According to rev-vdW-DF2, CH3C(C)C(C)CH2* + O* → CH3C(C)C(C)CH* + OH* on Ru(10-11) has a C-H distance in the transition state (breaking bond) of 1.46 Å, a H-O distance in the transition state (forming bond) of 1.26 Å, a magnitude of the transition state's imaginary frequency (rigid slab) of 1598 cm-1, a net Bader charge on the adsorbate in the transition state of -1.96 e and a zero-point correction to the forward barrier of -0.16 eV. According to DFT (PBEsol), a lone iridium adatom at an A step on Ir(111) whose edge has tungsten in every second site (remark: the same calculation in r2SCAN+rVV10 missed its lab check on barriers; the added element's arrangement is assumed) has a hopping barrier on the upper terrace of 0.586 eV, a hopping barrier along the step's foot of 1.561 eV, a barrier for descending the step by a hop, from its upper edge of 0.444 eV, a Ehrlich-Schwoebel barrier by a hop (descent saddle less terrace saddle) of -1.098 eV, a barrier for descending the step by exchange, from its upper edge of 0.596 eV and a Ehrlich-Schwoebel barrier by exchange (descent saddle less terrace saddle) of -0.946 eV. According to HSE06 on r2SCAN+rVV10 geometries, orthorhombic Pca2_1 Hf0.5Zr0.5O2:Ca (3.12% of cation sites) with compensating vacancies on 1.56% and additional uncompensated vacancies on 1.56% of the O sites (cell relaxed to zero stress, single Zr16Hf15CaO62 SQS, all units switched together via the tetragonal structure) (remark: not checked against measurements) has a switching barrier of 47.4 meV per formula unit. At the HSE06 hybrid DFT level, a vacancy of As next to interstitial H in zinc-blende AlAs (space group F-43m) (in its lowest form at each charge) (remark: it may have changed its form; not checked against measurements) shows a transition level above the valence band top at +2% biaxial strain in the (001) plane in the most favourable orientation (0/-1) of 1.781 eV. According to ωB97M-V/C-PCM//B3LYP-D4, the attack of aqueous H2F3⁻ that breaks the Si–Si bond of the Si cluster model SiH3-SiH3 (extra explicit waters: 3, etchant: 1 M, mechanism: associative) (remark: this method missed its lab check) has a Gibbs energy of the reactant complex relative to the separated reactants (25 °C) of 32.4 kJ/mol, a Gibbs energy of the first transition state relative to the separated reactants (Si-F forms and 2 H transfers, 25 °C) of 80.9 kJ/mol, a Gibbs energy of the intermediate relative to the separated reactants (adduct, 25 °C) of 71.4 kJ/mol, a Gibbs energy of the second transition state relative to the separated reactants (Si-Si breaks and 2 H transfers, 25 °C) of 98.6 kJ/mol and a Gibbs energy of the product complex relative to the separated reactants (25 °C) of -70.4 kJ/mol. At the binary-encounter-Bethe (BEB) theory on Hartree-Fock orbitals with an ωB97M-V threshold level, gaseous SiHCl (name: chlorosilylene) (remark: not checked against measurements) shows an electron energy at the peak of the ionization cross section of 60 eV. At the HSE06 ΔSCF on r2SCAN+rVV10 geometries level, an O atom (bonded to H and C; donating an H bond to O) of intact adsorbed acetylacetone (enol) on amorphous HfO2 with 6.7 OH per nm² (coverage 0.84 per nm²) (remark: its lab check passed, but had no case like this; one small patch, and a learned potential made the glass) shows a core-level O 1s binding energy (from the vacuum level of the adsorbate-free surface, calibrated to one measured line) of 538.58 eV and a core-level O 1s binding-energy shift (relative to the substrate's own line) of 4.23 eV. According to LDA on r2SCAN+rVV10 geometries, a short-circuited WN(0001)/GaN(0001)/WN(0001) capacitor with a wurtzite film and N-terminated electrodes (8 cation layers thick, NiAs-type WN strained to match the film, abrupt interfaces, single domain) (remark: not checked against measurements; an electrode reconstructed) has an out-of-plane electric field in the film (negative if it opposes the polarization) of 0.4 MV/cm. According to r2SCAN ΔSCF, an O atom (neighbours Zn at 1.98 Å (which has 4 O), Zn at 2.00 Å (4 O), Zn at 2.06 Å (4 O), In at 2.17 Å (5 O); 2.73 Å from the defect) at an O vacancy (charge 0; the missing O was bonded to 3 In; nearest metals In at 1.8 Å, In at 1.9 Å, In at 2.7 Å, Zn at 3.0 Å and Zn at 3.3 Å) in In-Zn-O in the amorphous phase (In:Zn at. ratio 1:1) (remark: not checked against measurements; a learned potential made the glass) has a core-level O 1s binding-energy shift (relative to its element's mean in the defect-free film) of 0.26 eV. At the ωB97M(2)//PBE0-D3(BJ) level, the gas-phase reaction NbCl5 + SiH4 → NbHCl4 + SiH3Cl (remark: not checked against measurements) shows an activation enthalpy at 298 K (one step, from separated reactants) of 73.9 kJ/mol. At the r2SCAN+rVV10 level, one Zr atom on free-standing monolayer h-BN with a 21.8° tilt boundary of pentagons and heptagons, with B-B bonds (remark: not checked against measurements; assumes that the spin changes freely) shows a barrier to pass through the sheet from where it lands (from above) of 2.91 eV and a barrier to pass through the sheet from where it lands (from below) of 3.26 eV. At the r2SCAN+rVV10 level, the reaction O-H* + Si(OMe)4 → O-Si(OMe)3* + MeOH (first ligand exchange) on non-crystalline SiO2 with 4.1 surface OH per nm² (1.45 nm² supercell) (remark: one patch of a glass that a learned potential made) shows a zero-point correction to the activation barrier (from the adsorbed state) of -0.16 eV, a zero-point correction to the transition-state energy (relative to the separated reactants) of -0.15 eV, a zero-point correction to the adsorption energy before reaction of 0.01 eV and a zero-point correction to the reaction energy (from the separated reactants to the separated products) of -0.05 eV. At the scalar-relativistic r2SCAN level, a pair of neutral Ru and Cd atoms in vacuum (lowest electronic state found, classical scattering, repulsive part of the potential, Cd projectile on a stationary Ru target, lab-frame energy) (remark: not checked against measurements) shows a nuclear stopping cross section (at 211 eV) of 538 eV Å², a nuclear stopping cross section (at 634 eV) of 1020 eV Å², a nuclear stopping cross section (at 2112 eV) of 1940 eV Å² and a nuclear stopping cross section (at 6337 eV) of 3210 eV Å². According to DFT (PBEsol), an adsorbed Ru monomer on clean α-Al2O3(0001) (remark: the same calculation in r2SCAN+rVV10 missed its lab check on barriers; functionals disagree on its spin) has a hopping diffusion barrier in the easiest direction of 0.513 eV. At the HSE06 (relaxed in HSE06) level, interstitial O in amorphous Ga2O3 (at a site where it rests at charge 0 as a peroxide ion, with O bonded to Ga at 1.93 Å, Ga at 1.96 Å, and O bonded to Ga at 2.03 Å, Ga at 2.12 Å) (remark: a learned potential made the glass; not checked against measurements, and a related check on crystals missed; one site in one model; a lower form of another sort isn't counted) shows a transition level below conduction band (0/-1) of 1.25 eV, a transition level below conduction band (-1/-2) of 2.32 eV, a transition level above valence band (0/-1) of 2.20 eV and a transition level above valence band (-1/-2) of 1.13 eV. At the r2SCAN+rVV10//rev-vdW-DF2 level, the elementary step CH3NH2* → CH3* + NH2* on TiN(100) with mixed N/Ti termination (remark: not checked against measurements) shows a reaction energy (each species adsorbed separately) of -0.01 eV. At the HSE06 hybrid DFT level, Cu(Si) in 4H-silicon carbide (space group P63mc) (4H polytype, charge -2, spin 1/2, on the hexagonal site of Si, about Cs symmetry, nucleus: C with 3 Si at 1.82 to 1.85 Å and 1 Cu at 2.01 Å, 2.01 Å from the atom with the most spin, mean of 2 alike) shows a principal ¹³C hyperfine value (smallest in size) of 25.1 MHz, a principal ¹³C hyperfine value (middle in size) of 25.4 MHz, a principal ¹³C hyperfine value (largest in size) of 77.4 MHz and a core-polarization part of the isotropic ¹³C hyperfine coupling of -19.1 MHz. At the DFT (PBEsol) level, polar o-Hf0.5Zr0.5O2 with 3.12% of the cations replaced by Ca and 1.56% of the O sites left vacant as compensation ((001) film under -2% biaxial strain, one quasirandom Zr16Hf15CaO63 supercell, lowest of the unconstrained polarization-reversal paths found, 32 f.u. reversed) (remark: not checked against measurements; the path passes a structure below both polar states) shows a switching barrier of 27.5 meV per formula unit. At the r2SCAN+rVV10 level, monoclinic (P21/c) ZrO2 with La on 6.25% of the cation sites and Ta on 6.25% of the cation sites (stress-free, one quasi-random Zr28La2Ta2O64 cell) (remark: not checked against measurements) shows an energy relative to the polar Pca21 phase of -16.2 meV per formula unit. According to DFT (PBEsol), oxygen-deficient ferroelectric o-phase HfO2 (Pca2_1), uncompensated, O-site vacancy fraction 3.12% ((111) film, biaxial misfit strain +2%, Hf32O62 computational cell, one domain, axis 1 longest, P defined relative to fluorite and pointing along axis 3) (remark: not checked against measurements) has an elastic constant C44 of 84 GPa, an elastic constant C55 of 74 GPa and an elastic constant C66 of 116 GPa. At the detailed balance with unit sticking on optB88-vdW//rev-vdW-DF2 level, SiBr3CH3 adsorbed on Si/Ti-terminated C54-TiSi2(131) (axes a < b < c) (remark: the same calculation in rev-vdW-DF2 missed its lab check on binding energies) shows a log10 of the desorption rate constant in s⁻¹ (200 °C) of 3.9, a log10 of the desorption rate constant in s⁻¹ (300 °C) of 6.1 and a log10 of the desorption rate constant in s⁻¹ (400 °C) of 7.6. According to HSE06 hybrid DFT, interstitial H near the interface of amorphous HfO2 on amorphous InGa3Zn2O8 (0.9 Å into the amorphous InGa3Zn2O8 from interface 1, bonded to 1 O at charge +1, bonded to 1 O at charge -1) (remark: one site in one model; a metastable level; the glass itself may hold the carrier; includes a wider rearrangement of the stack; the H stays a proton, with its electrons on the stack's own atoms; this method missed its lab check) has a transition level above valence band of amorphous InGa3Zn2O8 (0/-1) of 2.79 eV, a transition level below conduction band of amorphous InGa3Zn2O8 (0/-1) of 0.07 eV, a transition level above valence band of amorphous HfO2 (0/-1) of 2.26 eV and a transition level below conduction band of amorphous HfO2 (0/-1) of 3.30 eV. At the DFT (PBEsol) level, the step edge parallel to [001] between (110) terraces of cubic ruthenium aluminide (space group Pm-3m) (unreconstructed single-layer step, vicinal (210) surface, terrace width 6.3 Å, second most stable edge termination in PBEsol at mid-range chemical potentials, lowest-coordinated atom Ru (CN 8), deficit of 0.5 Al atoms per period relative to bulk and terraces) (remark: the same calculation in r2SCAN+rVV10 missed its lab check; the unreconstructed terrace may be unstable against steps) shows a step formation energy per period (chemical potentials midway between the pure elements' limits) of 1326 meV, a step formation energy per length (chemical potentials midway between the pure elements' limits) of 445.4 meV/Å, a step formation energy per period (Ru-rich, at pure Ru's chemical potential) of 1019 meV and a step formation energy per period (Al-rich, at pure Al's chemical potential) of 1633 meV. At the PBE0-D3(BJ)//ωB97X-D3(BJ) level, gaseous RhCl2(NH2)⁻ (doublet, anion of: amidodichlororhodium) shows an electronic energy of the quartet relative to the doublet of 0.48 eV. At the r2SCAN meta-GGA level, an O atom (bonded to 2 In and 1 Ga; 3.93 Å from the defect) at interstitial H (charge -1; as a hydroxyl; nearest metals Ga at 2.3 Å, In at 2.5 Å, In at 2.7 Å, In at 2.9 Å and Zn at 3.2 Å) in amorphous In-Ga-Zn-O (In:Ga:Zn = 2:2:1) (remark: not checked against measurements; a learned potential made the glass; metals trap two of the electrons, and in HSE06 such forms are almost never as stable as charge +1; without the cell's charged background, about 0.2 eV higher per unit of positive charge; with the core hole its sign may differ) shows an initial-state O 1s binding-energy shift (relative to its element's mean in the defect-free film) of -0.23 eV and an initial-state O 1s binding-energy shift (relative to the same atom without the defect) of -0.13 eV. According to DFT (PBEsol), the bcc W(110) / 12.3 F atoms per nm² / bcc W(110) junction (listed from the bottom up, close-packed rows parallel) (remark: the same calculation in r2SCAN missed its lab check; an idealized interface; the parted faces rebuild) has a work of separation (at the weakest cut) of 1.58 J/m². According to DLPNO-CCSD(T)/CBS//B3LYP-D4 plus ωB97M-V/SMD solvation, the aqueous cleavage of the Si-Ge bond of SiH2(OH)-GeH3 (a cluster model of SiGe) by OH⁻ (3 further explicit waters, etchant at 1 mol/L, associative path) (remark: this method missed its lab check; the change with temperature is unreliable; ωB97M-V's barriers for Ge and SiGe are far above those from measured etch rates) has a log10 of the Eyring rate per bond in s⁻¹ (80 °C, 1 mol/L of etchant) of 2.3. At the PBE0-D3(BJ)/SMD//B3LYP-D4 level, the aqueous cleavage of the Si-N bond of Si(NH2)2(OH)-NHSiH3 (a cluster model of silicon nitride) by water (helped by H3PO4) (3 further explicit waters, etchant at 1 mol/L, associative path) (remark: this method missed its lab check) shows a Gibbs energy of the fourth transition state relative to the separated reactants (H transfer, 25 °C) of -39.9 kJ/mol, a Gibbs energy of the fourth intermediate relative to the separated reactants (adduct, 25 °C) of -52.9 kJ/mol, a Gibbs energy of the fifth transition state relative to the separated reactants (Si-O breaks, 25 °C) of -18.0 kJ/mol, a Gibbs energy of the fifth intermediate relative to the separated reactants (adduct, 25 °C) of -56.1 kJ/mol, a Gibbs energy of the sixth intermediate relative to the separated reactants (adduct, 25 °C) of -22.7 kJ/mol and a Gibbs energy of the seventh intermediate relative to the separated reactants (adduct, 25 °C) of -38.1 kJ/mol. At the PBE0-D3(BJ)/SMD//B3LYP-D4 level, the aqueous oxidation of the Si-H bond of Si-H at a corner of a ten-atom cage cut from silicon and capped with H, as on a (111) face (a cluster model of silicon) by peracetic acid (3 further explicit waters, etchant at 1 mol/L, one-step oxidation) (remark: this method missed its lab check; the change with temperature is unreliable; B3LYP-D4 and ωB97M-V disagree, so the saddle may be misplaced) shows a log10 of the Eyring rate per bond in s⁻¹ (80 °C, 1 mol/L of etchant) of -4.1. According to r2SCAN+rVV10, the reaction O-H* + Ru(tmm)(CO)3 → O-Ru(CO)3(tmm·H)* (Ru(tmm)(CO)3 = tricarbonyl(trimethylenemethane)ruthenium) at a full inhibitor layer of trimethoxy(propyl)silane (bound by Si(nPr)(OMe)3 + H* → SiC5H13O2* + CH4O; 2.0 per nm²), less one molecule per cell, on non-crystalline TiO2 with 4.1 surface OH groups per square nanometer (surface cell area 1.46 nm²) (remark: one patch of a glass that a learned potential made) has a Bader charge of the reacting O atom at the transition state of -1.20 e, a Bader charge of the reacting H atom at the transition state of 0.60 e, a Bader charge of the reacting Ru atom at the transition state of 0.96 e and a Bader charge of the reacting C atom at the transition state of -0.13 e. At the PBE0-D3(BJ)//ωB97X-D3(BJ) level, the gas-phase reaction e + WH2Cl3 → WHCl3 + H⁺ + 2e (remark: not checked against measurements; a structure keeps a stray imaginary mode) shows a thermochemical threshold energy at 0 K of 15.77 eV. At the r2SCAN meta-GGA level, an In atom (bonded to 4 O and 1 H; to 5 O without the defect; 1.96 Å from the defect) at an O vacancy holding one H (charge +1; as H on metal; the missing O was bonded to 3 In; nearest metals In at 2.0 Å, In at 2.1 Å, In at 2.5 Å, Ga at 3.2 Å and In at 3.5 Å) in amorphous In-Ga oxide (In:Ga = 1:1) (remark: such values missed their lab check, which had only other elements; a learned potential made the glass; the sign means little, as η is near 1) shows a quadrupole coupling C_Q of ¹¹⁵In of 258 MHz and a field-gradient asymmetry η of 0.91.